[rev-vdW-DF2] the reaction RhCl(CO)2* → Rh(CO)2* + Cl* on Si-terminated MnP-type RhSi(011) (axes b < a < c) precovered with 7.6 CH3 per nm², 1.58 nm² cell (remark: this method missed its lab check on clean surfaces' barriers; the surface itself rearranges; the layer rearranges into a higher form than its reference, and a lower one may exist; the barrier may be too high, as the path starts above the reactants' lowest state; the search may have missed a lower arrangement of the layer): forward activation barrier from the adsorbed reactant = 0.51 eV